Simulation summary

[hybrid DFT (HSE06)] bixbyite In2O3 in Ia-3, zinc dopant on an indium site complexed with a zinc dopant on an indium site (remark: shallow levels aren't counted): lowest stable net charge = -2 e
[PBE0] wurtzite AlN in P63mc, scandium dopant on an aluminum site complexed with a titanium dopant on an aluminum site: (+/0) CTL above the VBM = 3.91 eV, (0/-) CTL above the VBM = 5.17 eV